First-principles data

compound, symmetry, system, method, remark, result
TaNbP2, Imm2, -, PBE, -, volume 15.9 Å³/atom
Pb2STe, "C2/m, No. 12", uniaxial [001] strain of +3%, PBEsol, doubtful: the gap is so narrow that the bands may be inverted, hole mass (harmonic mean over directions) 0.125 m_e